PBE0 run on perovskite YScO3 finished: electronic band gap at the PBE0 level = 7.09 eV; vs lab value: YScO3 (phase not stated): band gap = 5.8 eV (film, co-sputtered on Ge)
HSE06 run on CuSiAsS (space group R3m) finished: volume = 19 Å^3/atom
r2SCAN+rVV10 run on Sc5Ge2Te2 (space group Cmce) finished: bulk elastic modulus = 75 GPa
r2SCAN run on (111) luzonite-type In0.25Ga0.75N surface (remark: may be polar) finished: surface energy σ = 2.1 J/m²
r2SCAN run on ordered ZnSnSb0.5P1.5 (space group P222_1) finished: ε_inf = 12.84, min ω_opt(Γ) = 56 cm^-1, highest zone-centre phonon wavenumber with the longitudinal-optical (LO) correction = 330 cm^-1, lowest polar phonon frequency = 290 cm^-1, zero-frequency birefringence = 0.0372
r2SCAN run on Mn2GaB2 (space group Cmmm) finished: shear modulus G = 105 GPa, elastic modulus (E) = 251 GPa
r2SCAN+U run on Fe9Ti7O24 (space group P1) (remark: the magnetic order is undecided) finished: total magnetic moment per atom = 0.7 μ_B/atom
HSE06 run on ordered Mg0.25Cd0.75Se (space group I-42m) finished: lattice contribution to the a-axis thermal conductivity at room temperature (HSE06 + BTE) = 6.11 W/(m·K), b-axis lattice thermal conductivity at room temperature (HSE06, phonon BTE) = 6.11 W/(m·K), component of the lattice thermal conductivity tensor along c at room temperature (DFT-HSE06, BTE) = 5.86 W/(m·K), phonon MFP at 50% of cumulative κL at room temperature from the HSE06 Boltzmann transport equation = 191.9 nm, isotopically pure mean κL at room temperature (HSE06, BTE) = 6.13 W/(m·K), τ_4ph⁻¹/τ_tot⁻¹ for heat-carrying phonons at room temperature (HSE06, Boltzmann equation) = 17.7 %